Simulation summary

[PBEsol+SOC] Pb2MnO2Cl2 (I4/mmm, no. 139): calculated energy band gap = 0.00 eV
[GGA-PBEsol] Cd5HgSTe5 (P3m1, no. 156): bulk modulus B0 = 43 GPa
[LDA] HfZr3Ag2 (P4mm, no. 99): formation enthalpy = -0.13 eV atom⁻¹
[r²SCAN] TlSe-type KInS2 (I4/mcm, no. 140): directionally averaged hole effective mass (harmonic mean) = 1.031 m₀